Computed values

DFT-PBE predicts that VNb<sub>2</sub>TaO<sub>8</sub> in C222 has a formation energy from the elements of -2.54 eV per atom. DFT-PBE gives ordered Si<sub>0.5</sub>Ge<sub>2.5</sub>N<sub>4</sub> in R-3m a formation energy from the elements of -0.10 eV per atom. DFT-PBEsol predicts that wurtzite AlN in P63mc (remark: doubtful: it includes the strain energy of another functional's geometry) has a formation energy from the elements of -1.52 eV per atom. Measurements on AlN (P63mc) find a formation enthalpy of -318 kJ/mol (hexagonal, 298.15 K). r2SCAN+D3(BJ) gives a sheet of Au2SO4 in Fddd (1 layer) a formation energy from the elements of -0.60 eV per atom. DFT (r2SCAN) predicts that alpha-V<sub>2</sub>O<sub>5</sub> (remark: doubtful: it includes the strain energy of another functional's geometry) has a formation energy from the elements of -2.49 eV per atom. As measured, it has a formation enthalpy of -373 kcal/mol, or -2.31 eV/atom (298 K). DFT-PBE gives IrPtSi2 in Pmc21 a formation energy from the elements of -0.73 eV per atom. revTPSS gives ordered Sn<sub>0.25</sub>Si<sub>0.75</sub>O<sub>2</sub> in P2/m (remark: doubtful: it includes the strain energy of another functional's geometry) a formation energy from the elements of -2.40 eV per atom. PBEsol+D3(BJ) predicts that MgNSe<sub>3</sub> in R-3 (remark: doubtful: it includes the strain energy of another functional's geometry) has a formation energy from the elements of -0.08 eV per atom. PBE+D3(BJ) predicts that a 2D slab of SnGeS<sub>2</sub>Se<sub>2</sub> in P2/m (1-layer slab) has a formation energy from the elements of -0.25 eV per atom. DFT (r2SCAN) gives Cs3As2I9 in P-3m1 a formation energy from the elements of -1.09 eV per atom. MACE-MPA-0 (machine-learned potential) predicts that 4H-SiC has a formation energy from the elements of -0.28 eV per atom. In the lab, SiC (P63mc) shows a formation enthalpy of -66.6 kJ/mol (4H). DFT-PBEsol gives Al<sub>3</sub>Ni in R-3m a formation energy from the elements of -0.23 eV per atom. Measurements on Al3Ni (orthorhombic, Pnma) find a formation enthalpy of -36 kcal/mol (298 K). PET-OMat-S (machine-learned potential) gives Hg<sub>4</sub>SeTe<sub>2</sub>S in Pm a formation energy from the elements of -0.15 eV per atom. PET-OMat-S (machine-learned potential) gives A15 Nb<sub>3</sub>Si a formation energy from the elements of -0.35 eV per atom. MACE-MPA-0 (machine-learned potential) predicts that Cd2GeSiO6 in R3 has a formation energy from the elements of -1.85 eV per atom. r2SCAN+D3(BJ) predicts that W2HfMoS4Se4 in Pm has a formation energy from the elements of -0.94 eV per atom.